First-principles data

| Crystal | Symmetry | Functional | Result |
|---|---|---|---|
| NbPdZn2 | P4/mmm | DFT-HSE06 | elastic constant C13 139.8 GPa; elastic constant C33 150.1 GPa; elastic constant C44 105.6 GPa; Poisson's ratio (Hill average) 0.349; longitudinal speed of sound in a polycrystal 4.862 km/s; transverse speed of sound in a polycrystal 2.340 km/s |
| Ba3Fe2PbSe9 | P-3m1 | DFT-PBEsol | elastic constant C13 33.02 GPa; elastic constant C33 42.34 GPa; elastic constant C44 7.42 GPa; largest spin moment on one atom 2.541 μB; Poisson's ratio (Hill average) 0.436; longitudinal speed of sound in a polycrystal 2.852 km/s |
| BaIn2 | P6/mmm | DFT-r2SCAN | elastic constant C13 16.20 GPa; elastic constant C33 41.83 GPa; elastic constant C44 18.89 GPa; Poisson's ratio (Hill average) 0.229; longitudinal speed of sound in a polycrystal 3.301 km/s; transverse speed of sound in a polycrystal 1.957 km/s |
| CsRbH2I4 | I422 | WC | elastic constant C13 5.77 GPa; elastic constant C33 11.44 GPa; elastic constant C44 4.37 GPa; Poisson's ratio (Hill average) 0.277; longitudinal speed of sound in a polycrystal 2.016 km/s; transverse speed of sound in a polycrystal 1.119 km/s |
| KAgTe | P63/mmc | DFT-PBEsol | elastic constant C13 11.09 GPa; elastic constant C33 23.00 GPa; elastic constant C44 11.49 GPa; Poisson's ratio (Hill average) 0.257; longitudinal speed of sound in a polycrystal 3.140 km/s; transverse speed of sound in a polycrystal 1.796 km/s |
| GaAl7Sb8 | P3m1 | DFT-PBEsol | elastic constant C13 26.48 GPa; elastic constant C33 111.0 GPa; elastic constant C44 22.82 GPa; Poisson's ratio (Hill average) 0.274; Vickers hardness (empirical estimate) 4.314 GPa; longitudinal speed of sound in a polycrystal 4.564 km/s |
| LaAgOSe | P4/nmm | DFT-PBEsol | elastic constant C13 54.79 GPa; elastic constant C33 87.80 GPa; elastic constant C44 36.62 GPa; Poisson's ratio (Hill average) 0.288; longitudinal speed of sound in a polycrystal 4.175 km/s; transverse speed of sound in a polycrystal 2.280 km/s |
| Ti2YS | R3m | DFT-PBEsol | elastic constant C13 53.55 GPa; elastic constant C33 131.7 GPa; elastic constant C44 30.10 GPa; Poisson's ratio (Hill average) 0.331; longitudinal speed of sound in a polycrystal 5.121 km/s; transverse speed of sound in a polycrystal 2.576 km/s |